DFT results

formula, symmetry, case, theory, result
Sc3Si5, P-62m, -, anisotropic Eliashberg theory in r2SCAN, superconducting temperature by anisotropic Eliashberg theory in r2SCAN 2.4 K
Mg4HgCd4S9, P3m1, -, r²SCAN, bulk modulus 60 GPa
Be2GeS4, Pmn21, -, r²SCAN, electronic permittivity by r2SCAN 5.55
actinium oxyfluoride (AcOF), F-43m, -, r²SCAN, bulk modulus 115 GPa
Zn7CoTe8, P-4m2, -, r2SCAN+rVV10, free path beyond which half of the heat is carried at 300 K by the Boltzmann equation in r2SCAN 551.1 nm; share of the heat-carrying phonons' scattering that is by four-phonon collisions at 300 K by the Boltzmann equation in r2SCAN 20.9 %; share of the lattice thermal conductivity in r2SCAN with dispersion forces at 300 K that is left in grains of 50 nm 23 %
RbReN2, Fd-3m, -, r²SCAN, density 6.31 g/cm³; energy above competing phases 72 meV/atom; cohesive energy 4.77 eV/atom; states at Fermi level 0.35 per eV per atom
SrHgO2, R-3m, -, r²SCAN, "change of the gap with temperature near 300 K at a fixed lattice, with r2SCAN's phonons -0.923 meV/K"
MgSb2Te4, R-3m, -, r2SCAN+D4, formation energy -0.4 eV per atom
NaLi2Ca3Mg3SbAs2Te3, P3m1, -, r²SCAN, net magnetic moment 0.0 μB per atom
Mg3BeS4, I-42m, temperature: 300, "Boltzmann equation in PET-MAD, on a structure that the potential relaxed and DFT didn't", "mean lattice thermal conductivity at 300 K by the Boltzmann equation in a learned potential 27.28 W/(m K); lattice thermal conductivity in its best direction at 300 K by the Boltzmann equation in a learned potential 27.97 W/(m K); lattice thermal conductivity in its worst direction at 300 K by the Boltzmann equation in a learned potential 25.90 W/(m K); ratio of the best direction's lattice thermal conductivity to the worst's at 300 K by the Boltzmann equation in a learned potential 1.08; mean lattice thermal conductivity with one isotope of each element at 300 K by the Boltzmann equation in a learned potential 28.49 W/(m K); mean width of the phonons, as a share of their frequency, at 300 K by the Boltzmann equation in a learned potential 0.52 %"
Sc4TiTaMo4C10, R3m, -, r²SCAN, density 6.89 g/cm³; energy above competing phases 10 meV/atom; cohesive energy 6.93 eV/atom; states at Fermi level 0.43 per eV per atom
CdNiO3, R-3, -, r2SCAN+U, shear modulus 57 GPa; Young's modulus 153 GPa